Calculated properties

rev-vdW-DF2 gives *NHN → *NH + *N over Ru(0001) a N–N distance at the transition state (breaking bond) of 1.64 Å, an absolute value of the transition-state imaginary frequency, frozen slab of 583 1/cm, a net charge on the adsorbate at the saddle point (Bader partitioning) of -1.05 e and a zero-point energy contribution to the forward activation barrier of -0.07 eV.

rev-vdW-DF2 predicts that bond scission in (CH₃)₂NNH₂* to give N(CH₃)₂* and NH₂* on a β-Mo₂N(001) slab terminated by Mo and N atoms has a N–N distance at the transition state (breaking bond) of 1.78 Å, an absolute value of the transition-state imaginary frequency, frozen slab of 513 1/cm, a net charge on the adsorbate at the saddle point (Bader partitioning) of -0.17 e and a zero-point energy contribution to the forward activation barrier of -0.09 eV.

rev-vdW-DF2 predicts that *N₂O → *NO + *N over Ni(111) has a N–N distance at the transition state (breaking bond) of 1.61 Å, an absolute value of the transition-state imaginary frequency, frozen slab of 386 1/cm, a net charge on the adsorbate at the saddle point (Bader partitioning) of -0.94 e and a zero-point energy contribution to the forward activation barrier of -0.03 eV.

rev-vdW-DF2 predicts that NHNH* → 2 NH* on Mo(111) has a N–N distance at the transition state (breaking bond) of 1.77 Å, an absolute value of the transition-state imaginary frequency, frozen slab of 477 1/cm, a net charge on the adsorbate at the saddle point (Bader partitioning) of -1.23 e and a zero-point energy contribution to the forward activation barrier of -0.08 eV.

rev-vdW-DF2 predicts that *NHN → *NH + *N over Rh(211) has a N–N distance at the transition state (breaking bond) of 1.88 Å, an absolute value of the transition-state imaginary frequency, frozen slab of 414 1/cm, a net charge on the adsorbate at the saddle point (Bader partitioning) of -0.93 e and a zero-point energy contribution to the forward activation barrier of -0.06 eV.

rev-vdW-DF2 predicts that the reaction NHNH* → 2 NH* on N-terminated ε-TaN(10-11) has a N–N distance at the transition state (breaking bond) of 2.00 Å, an absolute value of the transition-state imaginary frequency, frozen slab of 441 1/cm, a net charge on the adsorbate at the saddle point (Bader partitioning) of -1.41 e and a zero-point energy contribution to the forward activation barrier of -0.12 eV.

rev-vdW-DF2 gives N₂* → 2 N* on NH-precovered Ir(111) (7.8 NH/nm²) (lateral cell area: 1.03 nm²) (remark: the layer rearranges into a higher form than its reference, and a lower one may exist) a N–N distance at the transition state (breaking bond) of 1.89 Å, an absolute value of the transition-state imaginary frequency, frozen slab of 565 1/cm, a net charge on the adsorbate at the saddle point (Bader partitioning) of -1.17 e and a zero-point energy contribution to the forward activation barrier of -0.08 eV.